compound & symmetry & method & energy of mixing from BeZn3S4 and BeMg3S4 in the I-42m structure [meV/atom] \\
\hline
BeMg2ZnS4 & C2 & HSE06 & 0.487 \\